DFT results

formula; system; theory; remark; result
α-AlF3(01-12) at the hexacoordinated surface site; reaction Al* + 3 F* + CO(g) → Al vacancy + AlF3(CO)(g) at a top Al atom (originally bonded to 6 F), 1.92 nm² cell; ωB97M-V//r2SCAN+rVV10; not checked against measurements; overall energy of reaction per atom etched 4.90 eV
silicon; (Au_{Si}–Li_{i}) defect complex, charge +1, spin 3/2, about C3v symmetry, nucleus: Au with 4 Si at 2.42 to 2.47 Å and 1 Li at 2.47 Å, part of the defect and with the most spin; PBEsol on HSE06 geometries; "transition-metal guests' couplings missed their lab check; the ground state is unsure; the orbital term is left out, and may be large"; "isotropic part of the ¹⁹⁷Au hyperfine tensor -7.45 MHz; ¹⁹⁷Au hyperfine anisotropy parameter (A∥ − a_iso)/2 0.03 MHz"
Si0.5Ge0.5(100) (2×1) reconstruction with one F on each atom of the dimers; "etch step F(g) → F (on the site's own Ge), with the surface's Ge-F parted, and Si-F formed (the first reaction of F• near the Ge-Si back bond of (*Si)GeF3; once the site has reacted with 2 F2), at a site where one Ge atom starts bonded to F at 1.70, F at 1.74, F at 1.75, Si at 2.38 Å, 1.22 nm² cell"; rev-vdW-DF2//r2SCAN+rVV10; "not checked against measurements; its electronic state is in doubt; one random arrangement of the alloy"; product energy with respect to the separated reactants -3.86 eV
Si dangling bond backed by two Si and one O, with the dangling-bond Si swapped for As, near the HfO2 interface on Si(001); 0.5 Å into the Si from interface 1, the upper (001) face of Si against HfO2; HSE06; "one site in one model; this method missed its lab check"; 0/-2 trap level above the silicon valence band edge 0.95 eV